We ran GGA-PBEsol on the Fe-Ni compound Fe4Ni [C2/m] and found that its net spin moment is 2.01 Bohr magnetons per atom. In the lab, Fe0.8Ni0.2 (alloy) shows a saturation moment per atom of 2.22 μB.
When a neutral Zn-site vacancy (site 1 of 3) in Mg3Zn3Se5O [R3] (pure-element reservoirs, 24-atom supercell) is calculated with PBE+D3 (remark: doubtful: it includes the strain energy of another functional's geometry), the E_f is 3.13 eV.